Simulation summary

Calculations on TiWAlC [P-6m2] with r2SCAN meta-GGA yield a lattice constant a of 3.009 Å, a lattice constant c of 13.64 Å, a density of 8.404 g/cm³, a mean distance to the nearest neighbour of 2.280 Å, a shortest distance from W to its first shell of neighbours of 2.126 Å and a longest distance from W to its first shell of neighbours of 2.126 Å.

Calculations on hexagonal Hf2CSb [P63/mmc] with r2SCAN meta-GGA yield a lattice constant a of 3.424 Å, a lattice constant c of 13.67 Å, a density of 11.75 g/cm³ and a mean distance to the nearest neighbour of 2.475 Å.

Calculations on tetragonal MoAl8 [I4/mmm] with SevenNet-0 (machine-learned potential) (remark: doubtful: it relaxed to a cell whose proportions differ from the given one's by over 8%; without LO-TO splitting) yield a highest zone-center phonon frequency of 271 cm⁻¹.

With WC, we obtain for pyrite-type cobalt phosphosulfide a formation energy of -0.7 eV per atom.

With r2SCAN meta-GGA, we obtain for tetragonal Mo8Cr [I4/mmm] (+2% (001) biaxial strain, out-of-plane dimension fixed) a mean distance to the nearest neighbour of 2.714 Å, a shortest distance from Mo to its first shell of neighbours of 2.705 Å and a longest distance from Mo to its first shell of neighbours of 3.211 Å.

Calculations on monoclinic TiVPtS6 [Cm] (-3% (010) biaxial strain, out-of-plane dimension fixed) with rev-vdW-DF2 yield a theoretical band gap of 0.0 eV.

Calculations on rhombohedral Mn3Cr3Ge2 [R32] with r2SCAN meta-GGA yield a density of states within about 0.2 eV of the Fermi level of 1.009 states/eV per atom.

With DFT (PBEsol), we obtain for orthorhombic Ti2FeCo2 [Immm] (uniaxial [001] strain of +2%, laterally clamped) a density of states within about 0.2 eV of the Fermi level of 1.266 states/eV per atom, a spin polarisation near the Fermi level of -16.68 %, a largest spin moment on one atom of 1.568 μB and a uniaxial stress, positive in tension of 4.431 GPa.

With r2SCAN meta-GGA, we obtain for Hg3SeTe2 [Cc] a lattice constant a of 7.894 Å, a lattice constant b of 13.69 Å, a lattice constant c of 7.893 Å, a density of 7.729 g/cm³, a mean distance to the nearest neighbour of 2.743 Å and a β of the conventional cell of 109.4 °.

Calculations on EuF3 [P63/m] with HSE06 hybrid DFT (remark: doubtful) yield a theoretical band gap of 4.5 eV.

Calculations on tetragonal Zr6Co4AgAu [I4/mmm] (+1% uniaxial deformation along [001]) with vdW-DF-cx yield a density of states within about 0.4 eV of the Fermi level of 1.144 states/eV per atom.

Calculations on tetragonal ScFe2CoC [P4/mmm] with HLE17 yield a density of states within about 0.2 eV of the Fermi level of 1.094 states/eV per atom, a spin polarisation near the Fermi level of -53.62 % and a largest spin moment on one atom of 2.468 μB.

Calculations on Cu3AgIn5 [I-4m2] with PET-OMat-S (machine-learned potential) yield a formation energy of 0.0 eV per atom.

With r2SCAN meta-GGA, we obtain for trigonal Sn6Ge5Si [P3m1] (-0.8% (0001) biaxial strain) a density of states within about 0.4 eV of the Fermi level of 0.162 states/eV per atom and a mean in-plane stress, positive in tension of -0.928 GPa.

Calculations on cubic CuCr5Se8 [F-43m] (+2.4% (001) biaxial strain, out-of-plane dimension fixed) with HSE06 hybrid DFT yield a largest spin moment on one atom of 3.561 μB.

Calculations on rhombohedral Sc2V3Rh [R-3m] with DFT (PBEsol) yield a formation energy of -0.2 eV per atom.

With DFT (PBEsol), we obtain for monoclinic Y7In2Se3 [C2/m] (-1.5% (001) biaxial strain) a volume of 26 Å³ per atom.

Calculations on tetragonal MoWB [P4/mbm] with PBEsol+DMFT yield a largest lasting moment of a d shell in the paramagnet of 0.090 μB, a largest instantaneous moment of a d shell of 1.725 μB and a mass enhancement of the quasiparticles of 1.051.

Calculations on rhombohedral Mg2AlVO6 [R3] with DFT (PBEsol) yield a theoretical band gap of 2.1 eV.

With DFT (PBEsol), we obtain for Ti6NbAl5 [P2/m] (at 16 GPa) a volume of 14 Å³ per atom.

With PET-OMat-S (machine-learned potential), we obtain for monoclinic AlInTa2O8 [Cm] a bulk modulus of 167 GPa.

With SevenNet-l3i5 (machine-learned potential), we obtain for cubic Cu3SO4F [P-43m] a lowest optical phonon at the zone centre (negative if imaginary) of 54.66 cm⁻¹.

Calculations on Cs2NaCrI6 [P-3m1] with PBEsol+DMFT yield a largest lasting moment of a d shell in the paramagnet of 3.410 μB and a largest instantaneous moment of a d shell of 3.586 μB.

With TM, we obtain for monoclinic LaSc5SiSe3S2 [Cm] a density of states within about 0.4 eV of the Fermi level of 0.467 states/eV per atom.